DFT results

Within PBEsol on rescaled r²SCAN geometries, a free-standing wire, 0.86 nm across and running along [111], of Mo (Im-3m, no. 229) (10 atoms/cell, 300 K, I ∥ wire axis) (remark: not checked against measurements; functionals differ widely on its moments; the k-mesh may miscount a channel) is found to have a ballistic conductance of 11.2 G₀, a specific ballistic conductance G_b/A of 1.54 ×10¹⁵ S/m², a per-area ballistic conductance ratio (G/A)/(G/A)_bulk of 1.19 and a fraction of bulk conductivity at the same constant scattering time of 0.680.

Within HSE06 on r²SCAN+rVV10 geometries, the antipolar Pbca phase of Hf0.5Zr0.5O2 with 6.25% Si substitution on the cation sublattice (cell and ions relaxed to zero stress, single Hf15Zr15Si2O64 SQS cell) (remark: not checked against measurements) is found to have a total energy difference with respect to the polar Pca2_1 polymorph of 30.0 meV per formula unit.

monoclinic (P21/c) ZrO2 with Gd on 3.12% of the cation sites and F on 1.56% of the anion sites (stress-free, one quasi-random Zr31GdO63F cell) was studied in LDA (remark: not checked against measurements), where its total energy difference with respect to the polar Pca2_1 polymorph equals -35.1 meV per formula unit.

A surface Zr atom (bonded to 6 O, and to S of the adsorbate; 1.7 Å below the adsorbate-free surface's top heavy atom; one of 2 alike) beside the adsorbed product of the step OH* + EtSH → SEt* + H2O on (-111)-oriented monoclinic ZrO2 after surface hydroxylation (4.5 × 10¹⁴ OH/cm² in bridging sites) (adsorption density 0.75 nm⁻²) was studied in HSE06 ΔSCF on r²SCAN+rVV10 geometries (remark: its lab check passed, but had no case like this; the product may have lower forms; less sure for a transition metal in a compound), where its XPS chemical shift of Zr 3d5/2 from the substrate component equals -0.11 eV.